G0W0@ωB97X-D3(BJ)//ωB97X-D3(BJ) gives gaseous Si(NH2)4 (name: tetraaminosilane) a binding energy of occupied level 7 (counted from the highest, with levels of like energy grouped) of 16.7 eV and a binding energy of occupied level 8 (counted from the highest, with levels of like energy grouped) of 17.7 eV.
G0W0@ωB97X-D3(BJ)//ωB97X-D3(BJ) predicts that gaseous TiCl3 (name: titanium trichloride) (remark: not checked against measurements) has a binding energy of occupied level 7 (counted from the highest, with levels of like energy grouped) of 14.0 eV and a binding energy of occupied level 8 (counted from the highest, with levels of like energy grouped) of 24.8 eV.
G0W0@ωB97X-D3(BJ)//ωB97X-D3(BJ) predicts that gaseous CoO(OH) (name: hydroxooxocobalt) (remark: not checked against measurements) has a binding energy of occupied level 7 (counted from the highest, with levels of like energy grouped) of 12.0 eV, a binding energy of occupied level 8 (counted from the highest, with levels of like energy grouped) of 12.3 eV, a binding energy of occupied level 9 (counted from the highest, with levels of like energy grouped) of 12.3 eV, a binding energy of occupied level 10 (counted from the highest, with levels of like energy grouped) of 13.1 eV, a binding energy of occupied level 11 (counted from the highest, with levels of like energy grouped) of 14.0 eV and a binding energy of occupied level 12 (counted from the highest, with levels of like energy grouped) of 14.6 eV.
G0W0@ωB97X-D3(BJ)//ωB97X-D3(BJ) predicts that gaseous AgCl(C2H4) (name: chloro(ethylene)silver) (remark: not checked against measurements) has a binding energy of occupied level 7 (counted from the highest, with levels of like energy grouped) of 14.8 eV, a binding energy of occupied level 8 (counted from the highest, with levels of like energy grouped) of 16.6 eV, a binding energy of occupied level 9 (counted from the highest, with levels of like energy grouped) of 18.0 eV, a binding energy of occupied level 10 (counted from the highest, with levels of like energy grouped) of 21.3 eV, a binding energy of occupied level 11 (counted from the highest, with levels of like energy grouped) of 22.6 eV and a binding energy of occupied level 12 (counted from the highest, with levels of like energy grouped) of 26.4 eV.